Simulation summary

According to PBEsol on HSE06 geometries, As_Zr in monoclinic zirconium(IV) oxide (charge 0, spin 1/2, about C1 symmetry, nucleus: Zr with 7 O at 2.04 to 2.27 Å, 3.68 Å from the atom with the most spin) (remark: this charge is never the stable one) has a ⁹¹Zr nuclear quadrupole coupling constant (NQCC) of 24.0 MHz and a spin density integrated over the atom's Voronoi cell of 0.009 electrons. According to r²SCAN on HSE06 geometries, Nᵢ in HfZrO₄ (hafnium zirconate) [Pc] (polar orthorhombic phase, Hf and Zr in alternate (001) planes, charge 0, spin 1/2, about C1 symmetry, nucleus: Zr with 7 O at 2.03 to 2.27 Å, 4.58 Å from the atom with the most spin) has a ⁹¹Zr nuclear quadrupole coupling constant (NQCC) of 15.9 MHz and a spin density integrated over the atom's Voronoi cell of 0.003 electrons.